Computed values

compound, space group, system, theory, remark, result
monoclinic AlGa3O6, "Cm, monoclinic", -2% uniaxial strain parallel to [010], PBEsol, -, energy relative to the unstrained structure 3.909 meV atom⁻¹; uniaxial stress σ (positive in tension) -6.095 GPa
cubic CaO4S, "F-43m, cubic", "+1% [001] uniaxial strain, lateral dimensions fixed", PBEsol, -, energy relative to the unstrained structure 0.172 meV atom⁻¹; uniaxial stress σ (positive in tension) 0.512 GPa
trigonal Bi2Sb4Te9, "P-3m1, trigonal", -3% isotropic strain within the (0001) plane, PBE+D3(BJ), -, energy relative to the unstrained structure 12.50 meV atom⁻¹; mean biaxial stress (tension positive) -2.037 GPa
In3GaTe4, I422, +0.75% biaxial strain in the (001) plane, vdW-DF, -, energy relative to the unstrained structure 0.887 meV atom⁻¹; mean biaxial stress (tension positive) 0.275 GPa
high-temperature tetragonal NbO5P, -, -3% biaxial (001) strain at constant perpendicular cell length, PBE, -, energy relative to the unstrained structure 26.43 meV atom⁻¹; mean biaxial stress (tension positive) -11.21 GPa
monoclinic IrMn3Mo3Pt, "Pm, monoclinic", +1.5% isotropic strain within the (001) plane, PET-OMat-S (machine-learned potential), -, energy relative to the unstrained structure 7.079 meV atom⁻¹; mean biaxial stress (tension positive) 4.616 GPa
monoclinic F6Na3Sc, -, +2% biaxial (001) strain at constant perpendicular cell length, PET-OMat-S (machine-learned potential), -, energy relative to the unstrained structure 3.364 meV atom⁻¹; mean biaxial stress (tension positive) 1.853 GPa
rhombohedral AlInSb2, "R3m, rhombohedral", strained +6.75% in shear between [1-100] and [0001], r2SCAN, -, energy relative to the unstrained structure 10.47 meV atom⁻¹; tangential stress 1.512 GPa
Ag3Cu3Sn2, Amm2, "+2% biaxial strain in the (010) plane, other dimensions held", PBE, doubtful, energy relative to the unstrained structure 7.065 meV atom⁻¹
wurtzite MgTe, P63mc, -1% biaxial strain in the (0001) plane, LDA, -, energy relative to the unstrained structure 1.365 meV atom⁻¹; mean biaxial stress (tension positive) -0.652 GPa
ZnS, P3m1, +0.8% uniaxial strain along [1-100], PBEsol, -, energy relative to the unstrained structure 0.291 meV atom⁻¹; uniaxial stress σ (positive in tension) 0.847 GPa
orthorhombic C2LiNa, "Imm2, orthorhombic", +3% isotropic strain within the (010) plane, PBE, -, energy relative to the unstrained structure 2.674 meV atom⁻¹; mean biaxial stress (tension positive) 1.270 GPa
monoclinic Cd4S2SeTe, "Cm, monoclinic", -1% isotropic strain within the (001) plane, Stillinger-Weber (force field), -, energy relative to the unstrained structure 1.780 meV atom⁻¹; mean biaxial stress (tension positive) -1.044 GPa
Sn5SbAs6, Cm, -1% biaxial strain in the (100) plane, PBE+D3(BJ), doubtful: it includes the strain energy of another functional's geometry, energy relative to the unstrained structure -1.925 meV atom⁻¹
monoclinic HfO8Ti2Zr, "Cm, monoclinic", strained +3.38% in shear between [010] and [100], PET-MAD-S 1.6 (machine-learned potential), -, energy relative to the unstrained structure 1.378 meV atom⁻¹; tangential stress 1.042 GPa
monoclinic AlGa2N3, "Cm, monoclinic", +1.5% isotropic strain within the (001) plane, PBE, -, energy relative to the unstrained structure 5.303 meV atom⁻¹; mean biaxial stress (tension positive) 4.992 GPa